Calculated properties

Within r²SCAN, a Ni3Pd(010) slab in C2/m, no. 12 (slab thickness = 5.2 Å) is found to have a near-Fermi-level density of states (DOS, window half-width ≈ 0.2 eV) of 0.825 states/eV per atom, a degree of spin polarisation around E_F of -70.87 % and a largest atomic spin magnetic moment of 1.091 Bohr magnetons.

Within r2SCAN+rVV10, the (010) surface of V3C in Pnma (9.8 Å film) is found to have a near-Fermi-level density of states (DOS, window half-width ≈ 0.2 eV) of 0.902 states/eV per atom.

TiMnAl2 in P4/mmm was studied in HSE06, where its near-Fermi-level density of states (DOS, window half-width ≈ 0.2 eV) equals 0.390 states/eV per atom, its degree of spin polarisation around E_F equals -40.39 % and its largest atomic spin magnetic moment equals 3.686 Bohr magnetons.

Within BEEF-vdW, BiPr2O2 in I4/mmm, no. 139 is found to have a near-Fermi-level density of states (DOS, window half-width ≈ 0.2 eV) of 1.984 states/eV per atom, a degree of spin polarisation around E_F of 91.65 % and a largest atomic spin magnetic moment of 1.911 Bohr magnetons.

A (100) surface slab of NiPdCaP2 (≈8-Å-thick layer) was studied in HSE06, where its near-Fermi-level density of states (DOS, window half-width ≈ 0.2 eV) equals 0.295 states/eV per atom.

Within v2-sregTM, InCuPd4 in C2/m, no. 12 is found to have a near-Fermi-level density of states (DOS, window half-width ≈ 0.2 eV) of 0.420 states/eV per atom.

Within HSE06, the (010) surface of Fe2Pt2Pd5 in C2/m (3.8 Å film) is found to have a near-Fermi-level density of states (DOS, window half-width ≈ 0.2 eV) of 0.364 states/eV per atom and a degree of spin polarisation around E_F of -9.34 %.

Mo4Ta5 in I4/mmm, no. 139 was studied in LDA, where its near-Fermi-level density of states (DOS, window half-width ≈ 0.2 eV) equals 0.696 states/eV per atom.

Sc3Zr in P-6m2 was studied in PBEsol, where its near-Fermi-level density of states (DOS, window half-width ≈ 0.2 eV) equals 1.845 states/eV per atom and its Fermi velocity averaged over the Fermi surface equals 2.079 10⁵ m/s.

The (100) surface of PtPd6Au2 in C2/m (12.5 Å film) was studied in LDA, where its near-Fermi-level density of states (DOS, window half-width ≈ 0.2 eV) equals 1.673 states/eV per atom.

Within HSE06, an Ag7Pd2(0001) slab in P-31m, no. 162 (slab thickness = 13.9 Å) (remark: doubtful) is found to have a near-Fermi-level density of states (DOS, window half-width ≈ 0.2 eV) of 0.202 states/eV per atom.

a NiCa2(001) slab in Cmcm, no. 63 (slab thickness = 7.9 Å) was studied in HSE06, where its near-Fermi-level density of states (DOS, window half-width ≈ 0.2 eV) equals 0.652 states/eV per atom.

an Al2IrHf(010) slab in Cmcm, no. 63 (slab thickness = 19.1 Å) was studied in r²SCAN, where its near-Fermi-level density of states (DOS, window half-width ≈ 0.2 eV) equals 0.314 states/eV per atom.

a Pt2YMg(110) slab in P4/mmm, no. 123 (slab thickness = 7.3 Å) was studied in r²SCAN (remark: doubtful), where its near-Fermi-level density of states (DOS, window half-width ≈ 0.2 eV) equals 0.409 states/eV per atom.

a Zn2RhTi3(110) slab in P4mm, no. 99 (slab thickness = 6.6 Å) was studied in r2SCAN+D3(BJ), where its near-Fermi-level density of states (DOS, window half-width ≈ 0.2 eV) equals 1.071 states/eV per atom.

an Ir2Si(001) slab in Pnma, no. 62 (slab thickness = 15.3 Å) was studied in r²SCAN, where its near-Fermi-level density of states (DOS, window half-width ≈ 0.2 eV) equals 0.513 states/eV per atom.